formula  case  method  remark  ²⁵Mg Fermi contact term a<sub>iso</sub> [MHz]  ²⁵Mg axial hyperfine parameter b (A∥ = a + 2b) [MHz]
magnesium oxide MgO  vanadium substituting for magnesium, charge +2, spin 1/2, about D4h symmetry, nucleus: Mg with 6 O at 2.06 to 2.13 Å, 3.01 Å from the atom with the most spin, mean of 4 alike  PBEsol on HSE06 geometries  the isotropic part lacks core polarization  -2.22  -0.24
β-Si<sub>3</sub>N<sub>4</sub>  magnesium-aluminum pair (MgSi–AlSi), charge 0, spin 1/2, about C1 symmetry, nucleus: Mg with 4 N at 1.91 to 2.05 Å, part of the defect, 2.05 Å from the atom with the most spin  DD-PBE0 on HSE06 geometries  the isotropic part lacks core polarization  2.79  -0.24